Calculated properties

[PBEsol] trigonal Al2 Ga4 N3 P3 (P3m1): energy of formation = -0.5 eV per atom
[PBEsol] monoclinic nickel metavanadate (C2/m): net moment = 0.2 μB per atom
[PET-MAD-S 1.6 (machine-learned potential)] rhombohedral F3 O3 Rb3 W1 (R3): elastic constant C44 = 12.38 GPa, Poisson's ratio (Hill average) = 0.356, longitudinal speed of sound in a polycrystal = 3.268 km/s, transverse speed of sound in a polycrystal = 1.543 km/s, elastic Debye temperature = 193.9 K
[PBEsol] tetragonal Be1 Cd1 P4 Si1 Sn1 (I-4): hole mass (harmonic mean over directions) = 0.235 m_e, shear modulus (Hill average) = 42.74 GPa, Young's modulus (Hill average) = 108.6 GPa, elastic constant C11 = 116.2 GPa, elastic constant C12 = 57.86 GPa, elastic constant C13 = 59.64 GPa
[PET-OMat-S (machine-learned potential)] HfAuCu (P4/nmm): bulk modulus = 140 GPa
[revTPSS] rhombohedral F3 Li3 Mo1 O3 (R3) (remark: doubtful: it includes the strain energy of another functional's geometry): energy of formation = -2.5 eV per atom
[HSE06] tetragonal iron cobalt germanide (Fe2CoGe) (P4/mmm) (remark: without LO-TO splitting): top optical phonon = 273 cm⁻¹
[PET-MAD-S 1.6 (machine-learned potential)] tetragonal Ge2 Hf1 O8 Zr1 (I-4m2): volume = 12 Å³ per atom
[TPSSh] Al2PAs (C2/m), on the lattice of Ga2PAs: calculated smallest direct gap = 1.127 eV
[r2SCAN] trigonal Ba1 Ca2 O2 Se2 Sr1 (P3m1), in the unit cell of BaSrCa2O2S2: calculated band gap = 3.4 eV
[PET-OMat-S (machine-learned potential)] cubic Mo-Pd compound Mo3Pd (Pm-3n) (remark: without LO-TO splitting): top optical phonon = 241 cm⁻¹
[HSE06] rhombohedral Ge3 Si5 (R3m), +1.6% uniaxial strain parallel to [0001]: lattice constant a = 3.897 Å, lattice constant c = 38.90 Å, density = 3.490 g/cm³, mean distance to the nearest neighbour = 2.393 Å, shortest distance from Si to its first shell of neighbours = 2.377 Å, longest distance from Si to its first shell of neighbours = 2.434 Å
[r2SCAN+D3(BJ)] orthorhombic cesium nitrate (Pmmn), (100) biaxial strain, ε = +2%: lowest optical phonon at the zone centre (negative if imaginary) = 44.70 cm⁻¹, mean electronic relative permittivity = 2.402, long-wavelength refractive index (mean over directions) = 1.550 [experiment: unstrained CsNO3 (hexagonal, P31): refractive index 1.55]
[HSE06] wolframite-type nickel molybdate, (010) biaxial strain, ε = +1% (remark: not the ground state): volume = 11 Å³ per atom
[PBEsol] hexagonal zirconium rhodium indium germanide (Zr3RhIn3Ge2) (P-62m): energy of formation = -0.5 eV per atom
[optB86b-vdW] rhombohedral B1 Br1 Cd2 Cl1 O3 Rb1 (R3): energy of mixing from RbCd2BO3Br2 and RbCd2BO3Cl2 in the R32 structure = -0.671 meV/atom
[PBEsol] tetragonal F1 Na2 Sb1 Sr1 (P4/mmm): elastic constant C33 = 76.11 GPa, elastic constant C44 = 22.99 GPa, Poisson's ratio (Hill average) = 0.202, longitudinal speed of sound in a polycrystal = 4.301 km/s, transverse speed of sound in a polycrystal = 2.627 km/s, elastic Debye temperature = 303.6 K
[AM05] rhombohedral Al1 In4 P4 Sb1 (R3m) (remark: doubtful: it includes the strain energy of another functional's geometry): energy of formation = -0.2 eV per atom
[PBEsol] LiC2HO2 (P-1), +3% uniaxial strain along [100]: static permittivity = 5
[r2SCAN-L] ZnPtNi2N (P4/mmm) (remark: doubtful: it includes the strain energy of another functional's geometry): energy of formation = -0.1 eV per atom
[PBEsol] tetragonal Y-Fe-Zn compound Y3Fe2Zn (P4/mmm) (remark: doubtful: it relaxed to a cell whose proportions differ from the given one's by over 8%): transverse speed of sound in a polycrystal = 2.138 km/s, elastic Debye temperature = 263.8 K
[PET-OMat-S (machine-learned potential)] cubic lithium hafnium iridium germanide (LiHfIrGe) (F-43m): shear modulus (Hill average) = 68.40 GPa, Young's modulus (Hill average) = 178.6 GPa, elastic constant C11 = 206.3 GPa, elastic constant C12 = 127.0 GPa, elastic constant C44 = 98.52 GPa, Poisson's ratio (Hill average) = 0.306
[PBEsol] orthorhombic barium aluminum gallium oxide (Ba4AlGa3O10) (Fmm2): mean electron mass = 0.22 electron masses
[GW (G0W0 from HSE06)] tetragonal copper silver chloride (Cu3AgCl4) (I-42m), (001) in-plane biaxial strain of +1.6%, no out-of-plane cell relaxation: calculated smallest direct gap = 2.475 eV
[HSE06] triclinic Be1 Cu2 S3 Se1 Sn1 (P1), at p = 5 GPa: lowest optical phonon at the zone centre (negative if imaginary) = 69.71 cm⁻¹
[HSE06] rhombohedral Al5 As1 Sb4 (R3m): volume = 28 Å³ per atom
[LDA] tetragonal Pt-Co-Al compound PtCo3Al4 (P4/mmm): energy of formation = -0.7 eV per atom
[HSE06] BaCaMg (P4/nmm): volume = 43 Å³ per atom
[rev-vdW-DF2] trigonal titanium manganese telluride (TiMnTe4) (P-3m1): density of states within about 0.2 eV of the Fermi level = 0.653 states/eV per atom, spin polarisation near the Fermi level = -13.15 %, largest spin moment on one atom = 2.944 μB
[r2SCAN+SOC] hexagonal molybdenum mononitride (P6_3/mmc): density of states within about 0.2 eV of the Fermi level = 0.355 states/eV per atom
[HISS] CuHg2InTe4 (Cm): mean electron mass = 0.07 electron masses
[WC] GaAl2P2As (Imm2): calculated smallest direct gap = 1.562 eV